Simulation summary

Calculations on a defect pair of Y incorporated on the Al sublattice and Cl incorporated on the O sublattice (YAl–ClO) in α-Al2O3 (global-minimum configuration found for each charge state) with HSE (remark: the supercell may bias an open shell's anisotropy; not checked against measurements) yield a change in formation energy at a hydrostatic volume change of -1.5% (charge +2, Fermi level at the valence band top) of 597 meV, a change in formation energy at a hydrostatic volume change of +1.5% (charge +2, Fermi level at the valence band top) of -586 meV, a change in formation energy at -2% biaxial strain in the (001) plane (charge +2, Fermi level at the valence band top) of 1531 meV, a change in formation energy at +2% biaxial strain in the (001) plane (charge +2, Fermi level at the valence band top) of -1110 meV, a change in formation energy at -1% strain under uniaxial stress along [100] in the most favourable orientation (charge +2, Fermi level at the valence band top) of 218 meV and a change in formation energy at +1% strain under uniaxial stress along [100] in the most favourable orientation (charge +2, Fermi level at the valence band top) of -212 meV.